First-principles data

transition-state theory on r2SCAN+rVV10 predicts that the reaction Ru(EtCp)* + H2 → RuH* + EtCpH on amorphous MoO3 with 4.1 OH per nm² (a model of molybdenum's native oxide), carrying the product of O-H* + Ru(EtCp)(dmpd) → O-Ru(EtCp)* + Hdmpd (1.46 nm² surface unit cell, gas-phase pressure of 10 Pa) (remark: not checked against measurements; from a constrained structure, not a true saddle; one patch of a glass that a learned potential made; the precursor's own reaction is doubtful; with estimated vibrations) has a base-10 logarithm of the Arrhenius A factor for reaction from the adsorbed precursor state in s⁻¹ at 250 °C of 10.8 and a log k (base 10, k in s⁻¹) for the surface reaction from the adsorbed state at 250 °C of 0.2.
transition-state theory on r2SCAN+rVV10 predicts that the reaction NH2* + APTES → C9H22NO3Si* + NH3 (APTES = (3-aminopropyl)triethoxysilane) on amorphous Si₃N₄ with 4.3×10¹⁴ cm⁻² NH₂ and 4.3×10¹⁴ cm⁻² NH (1.16 nm² surface unit cell, gas-phase pressure of 10 Pa) (remark: this method missed its lab check on sticking probabilities; a higher saddle may lie on the way; crowded by its periodic images; its edge-sharing tetrahedra may be unusually reactive; one patch of a glass that a learned potential made; the slab has a lower form) has a base-10 logarithm of the Arrhenius A factor for reaction from the adsorbed precursor state in s⁻¹ at 250 °C of 12.6 and a log k (base 10, k in s⁻¹) for the surface reaction from the adsorbed state at 250 °C of -3.6.